huntite-type yttrium iron borate (space group R32)
functional: r²SCAN+U
net magnetic moment μ: 0.0 μB per atom

trigonal Pt2RhTe6 (space group P-31m)
functional: r²SCAN+rVV10
main component Vzz of the EFG tensor at Rh: 3.40 ×10²¹ V/m²
ηQ(Rh): 0.00
main component Vzz of the EFG tensor at Te: -14.6 ×10²¹ V/m²
ηQ(Te): 0.07

triclinic YS2Cl2 (space group P-1)
functional: r²SCAN+rVV10
effective hole mass for density of states calculations: 10 m₀
effective DOS Nv (T = 300 K): 8.1e+20 cm^-3
VB1–VB2 splitting: 0.58 eV

YFe3Ga2 (space group P6/mmm)
functional: r2SCAN
net magnetic moment μ: 1.0 μB per atom

tetragonal MoCo3Ni4 (space group I4/mmm)
functional: r2SCAN
first-neighbor distance r(Co–Co): 2.46 Å
minimum Mo–Co interatomic distance: 2.46 Å
first-neighbor distance r(Ni–Ni): 2.46 Å

monoclinic K2MgV3F12 (space group C2/m)
functional: r²SCAN+U
minimum V–F interatomic distance: 1.91 Å
minimum Mg–F interatomic distance: 1.97 Å
minimum K–F interatomic distance: 2.77 Å

SrGe7N10 (space group Pc)
functional: r2SCAN
hole mass 5° off the bc-plane normal: 4.1 m₀
hole eff. mass (b direction): 5.8 m₀
mh* (5° from c): 18 m₀

MgIn4Ga (space group Pmmm)
functional: r2SCAN
R at λ = 450 nm: 86 %
R at λ = 550 nm: 86 %
R at λ = 633 nm: 87 %
R at λ = 650 nm: 87 %

orthorhombic Mg3AgZn (space group Pmmn)
functional: r2SCAN
silver 4d density of states at the Fermi energy per eV per silver atom: 0.027
zinc 3d density of states at the Fermi energy per eV per zinc atom: 0.005

tetragonal Ta5WMn4 (space group P4/mmm)
functional: r2SCAN
remark: metallic, and in good metals electrons carry most of the heat
ratio of bulk to shear moduli (K/G): 2.33
compressional wave velocity: 5.19 km/s
transverse speed of sound: 2.71 km/s
average elastic wave velocity vm: 3.03 km/s
θD: 368 K
lower limit of lattice thermal conductivity: 0.98 W/m·K

trigonal LaAl2Si2 (space group P-3m1)
functional: r2SCAN
cell volume per atom: 22 A^3/atom

C14H10Cl4 (space group P21)
functional: r²SCAN+rVV10 shifted to the HSE06 gap
direct absorption onset at α = 1 μm⁻¹: 4.76 eV
calculated absorption onset energy minus bandgap: 0.03 eV
direct absorption onset at α = 10 μm⁻¹: 4.89 eV
linear absorption coefficient (direct transitions, 589 nm): 0.00 per μm
maximum theoretical PV efficiency for a 0.5-micrometer-thick absorber (direct absorption only): 0.0 %

vacancy-ordered double perovskite Cs2PdBr6 (space group Fm-3m)
functional: r²SCAN+rVV10
electron occupation of the 5p subshell per cesium atom: 6.0
occupied Cs 5p band center relative to the valence band maximum: -6.35 eV
electron occupation of the 4d subshell per palladium atom: 8.5
occupied Pd 4d band center relative to the valence band maximum: -3.44 eV
electron occupation of the 4p subshell per bromine atom: 5.4
occupied Br 4p band center relative to the valence band maximum: -1.40 eV

orthorhombic LaInGe (space group Cmcm)
functional: r2SCAN
electron occupation of the 5p subshell per indium atom: 1.8
DOS-weighted average of E − EF over occupied In 5p states: -2.96 eV
electron occupation of the 4s subshell per germanium atom: 1.4
DOS-weighted average of E − EF over occupied Ge 4s states: -8.00 eV
electron occupation of the 4p subshell per germanium atom: 2.8
DOS-weighted average of E − EF over occupied Ge 4p states: -2.08 eV

cubic PdCuAuZn (space group F-43m)
functional: r2SCAN
average Bader charge of Pd: -0.31 e
average Bader charge of Cu: 0.29 e
average Bader charge of Au: -0.56 e
average Bader charge of Zn: 0.59 e

tetragonal Sr2Au4Ga3Bi (space group P-4m2)
functional: r2SCAN
strontium 4d density of states at the Fermi energy per eV per strontium atom: 0.46
gold 5d density of states at the Fermi energy per eV per gold atom: 0.11
gallium 4s density of states at the Fermi energy per eV per gallium atom: 0.10
gallium 4p density of states at the Fermi energy per eV per gallium atom: 0.57
bismuth 6s density of states at the Fermi energy per eV per bismuth atom: 0.075
bismuth 6p density of states at the Fermi energy per eV per bismuth atom: 0.43

monoclinic C12H9CoO4 (space group C2/c)
functional: r²SCAN+rVV10
band gap pressure coefficient: 29.8 meV/GPa
calculated ∂Eg/∂(ln V): -0.53 eV
calculated derivative of the smallest direct gap with respect to ln V: -0.53 eV
bulk modulus: 17.7 GPa

SrAu3Ge (space group P4/nmm)
functional: r2SCAN
Ge quadrupolar coupling constant CQ (absolute value): 16.0 MHz
highest-frequency Ge NQR line: 2.66 MHz

tetragonal Mg3ZrAu4 (space group P4/mmm)
functional: r2SCAN
free-carrier plasma frequency: 6.29 eV
Fermi-surface rms average of vF: 8.65 ×10⁵ m/s
interconnect figure of merit ρλ: 11.3 ×10⁻¹⁶ Ω m²
minimum unscreened plasma frequency: 5.27 eV
ωp,max: 6.74 eV
ρλ product along the best axis: 9.78 ×10⁻¹⁶ Ω m²

orthorhombic BaCaFeSe3 (space group Cmcm)
functional: r²SCAN+rVV10
energy separation to the next valence band of the same spin: 0.86 eV

monoclinic Cd(BF4)I (space group C2/m)
functional: r²SCAN+rVV10 shifted to the HSE06 gap
refractive index n along [010] at λ = 589 nm: 1.59
n(589 nm) at 52° from the a axis: 1.73
refractive index at 589 nm at 19° to the c axis: 1.85

trigonal CrSeCl (space group P3m1)
functional: r²SCAN+rVV10 shifted to the HSE06 gap
calculated absorption onset energy minus bandgap: 0.51 eV
direct absorption onset at α = 10 μm⁻¹: 3.10 eV
linear absorption coefficient (direct transitions, 589 nm): 0.00 per μm
maximum theoretical PV efficiency for a 0.5-micrometer-thick absorber (direct absorption only): 4.1 %

Y2TiNbGe2 (space group P-4m2)
functional: r2SCAN
modulus of elasticity in shear: 57.2 GPa
tensile modulus: 144 GPa
negative ratio of transverse to axial strain: 0.26
volumetric mass density: 6.10 g cm⁻³
bulk modulus: 98.6 GPa
universal anisotropy: 0.76

orthorhombic H5BNCl (space group Cmc2_1)
functional: r²SCAN+rVV10 shifted to the HSE06 gap
real part of the refractive index for E ∥ a at 589 nm: 1.61
refractive index n along [010] at λ = 589 nm: 1.60
index of refraction for c-polarized light (589 nm): 1.65